harmonic transition-state theory on rev-vdW-DF2 run on the reaction H2* → 2 H* on Mo(110) precovered with 10.7 O per nm², 1.12 nm² cell (remark: this method missed its lab check on clean surfaces' barriers; the layer rearranges into a lower form than its reference; the layer has a lower arrangement that the search missed) finished: log10(k_rev/s⁻¹) at 300 °C, per site at unit coverages = 5.9